## VWO5 (Pnma)
r²SCAN results
density: 5.61 g/cm³
energy above competing phases: 83 meV/atom
cohesive energy: 6.20 eV/atom

## scheelite-type ScVO4 (I41/a, No. 88)
r²SCAN results
density: 4.25 g/cm³
energy above competing phases: 24 meV/atom
cohesive energy: 6.46 eV/atom
experiment: ScVO4 (I41/amd): density = 3600 kg/m³

## HfSe2Cl2 (C2/m, No. 12)
r²SCAN+rVV10 results
density: 5.54 g/cm³
energy above competing phases: 16 meV/atom
cohesive energy: 4.48 eV/atom

## Ca7Cu16NiO32 (P2, No. 3)
r²SCAN+U results
density: 5.15 g/cm³
energy above competing phases: 22 meV/atom

## Zr2RuSb2 (Pn-3m, No. 224)
r²SCAN results
density: 7.39 g/cm³
energy above competing phases: 283 meV/atom
cohesive energy: 5.03 eV/atom
states at Fermi level: 0.74 per eV per atom

## Li2Ni2(SO4)3 (C2/c, No. 15)
r²SCAN+U results
density: 3.25 g/cm³
energy above competing phases: 21 meV/atom

## Sr3Ti4O11 (Cccm)
r²SCAN+U results
density: 4.90 g/cm³
energy above competing phases: 15 meV/atom

## Hf3GaN (Cmcm, No. 63)
r²SCAN results
density: 12.60 g/cm³
energy above competing phases: -46 meV/atom
cohesive energy: 6.47 eV/atom
states at Fermi level: 0.47 per eV per atom

## Cs2CdO2 (I4/mmm, No. 139)
r²SCAN+rVV10 results
density: 4.97 g/cm³
energy above competing phases: 65 meV/atom
cohesive energy: 2.95 eV/atom

## β-Ta (P42/mnm, No. 136)
GGA-PBEsol results
density: 16.63 g/cm³
energy above competing phases: 13 meV/atom
states at Fermi level: 0.82 per eV per atom
experiment: density = 16.326 g/cm³ (β)

## In (Cmcm, No. 63)
r²SCAN+rVV10 results
density: 7.26 g/cm³
energy above competing phases: -10 meV/atom
cohesive energy: 2.66 eV/atom
states at Fermi level: 0.37 per eV per atom
experiment: In (A6, I4/mmm): density = 7.31 g/cm³ (298 K); In (I4/mmm): cohesive energy = 2.52 eV per atom (0 K)

## Pd3As2Se4 (Pbca, No. 61)
GGA-PBEsol results
density: 7.67 g/cm³
energy above competing phases: 60 meV/atom
states at Fermi level: 0.44 per eV per atom

## InTi15O32 (Amm2, No. 38)
r²SCAN+U results
density: 3.98 g/cm³

## CsRhPtGe2 (I-4m2)
r²SCAN results
density: 7.58 g/cm³
energy above competing phases: -34 meV/atom
states at Fermi level: 0.18 per eV per atom

## CsTaNiAs2 (I-4m2, No. 119)
r²SCAN+rVV10 results
density: 7.15 g/cm³
cohesive energy: 4.61 eV/atom
states at Fermi level: 0.172 per eV per atom

## CuAlPo2 (I-42d)
r²SCAN+rVV10 results
density: 7.01 g/cm³
energy above competing phases: 90 meV/atom
cohesive energy: 3.29 eV/atom

## In7AlAs8 (P21212, No. 18)
r²SCAN+rVV10 results
density: 5.43 g/cm³
energy above competing phases: 2 meV/atom
cohesive energy: 3.31 eV/atom

## CsZnAlF6 (Imma, No. 74)
r²SCAN+rVV10 results
density: 4.41 g/cm³
energy above competing phases: -38 meV/atom
cohesive energy: 4.64 eV/atom

## Y6Zr3N8F2 (R-3m, No. 166)
r²SCAN+rVV10 results
density: 6.21 g/cm³
energy above competing phases: 32 meV/atom
cohesive energy: 6.77 eV/atom
states at Fermi level: 0.20 per eV per atom

## ScHf5N4 (C2/m, No. 12)
r²SCAN results
density: 11.90 g/cm³
energy above competing phases: 78 meV/atom
cohesive energy: 7.09 eV/atom
states at Fermi level: 0.33 per eV per atom

## Ti3Os2Ir2Si (Pn-3m, No. 224)
r²SCAN results
density: 13.69 g/cm³
energy above competing phases: 187 meV/atom
cohesive energy: 6.85 eV/atom
states at Fermi level: 0.95 per eV per atom

## SrMgSbCl (R-3m, No. 166)
r²SCAN+rVV10 results
density: 3.82 g/cm³
energy above competing phases: 16 meV/atom
cohesive energy: 3.63 eV/atom

## Ti4W8Au3 (I4mm, No. 107)
r²SCAN results
density: 15.37 g/cm³
energy above competing phases: 42 meV/atom
cohesive energy: 6.37 eV/atom
states at Fermi level: 0.55 per eV per atom

## LiLu2CuSe4 (P2/m)
r²SCAN+rVV10 results
density: 6.98 g/cm³
energy above competing phases: 4 meV/atom
cohesive energy: 4.84 eV/atom

## In6MoO12 (R-3, No. 148)
r²SCAN results
density: 6.94 g/cm³
energy above competing phases: 32 meV/atom
cohesive energy: 4.72 eV/atom

## Ba3Nb2VO9 (P63mc, No. 186)
r²SCAN results
density: 6.28 g/cm³
energy above competing phases: 34 meV/atom
cohesive energy: 6.40 eV/atom

## Zr12O4N9 (R-3m, No. 166)
r²SCAN results
density: 6.98 g/cm³
energy above competing phases: 122 meV/atom
cohesive energy: 7.11 eV/atom
states at Fermi level: 0.29 per eV per atom

## KCa2Ta3O10 (P-1)
r²SCAN results
density: 6.16 g/cm³
energy above competing phases: 17 meV/atom
cohesive energy: 6.77 eV/atom

## Y3Pd7Si9 (C2)
r²SCAN results
density: 6.26 g/cm³
cohesive energy: 5.10 eV/atom
states at Fermi level: 0.414 per eV per atom

## La2Ce2TiN5 (Immm, No. 71)
GGA-PBEsol results
density: 7.20 g/cm³
energy above competing phases: 108 meV/atom
states at Fermi level: 0.60 per eV per atom

## NaTaN2 (Pna21, No. 33)
r²SCAN+rVV10 results
density: 6.29 g/cm³
energy above competing phases: 42 meV/atom
cohesive energy: 5.89 eV/atom

## PbV2O6 (Pbcn)
r²SCAN results
density: 5.98 g/cm³
cohesive energy: 5.53 eV/atom
experiment: PbV2O6 (Pnma): density = 5.88 g/cm³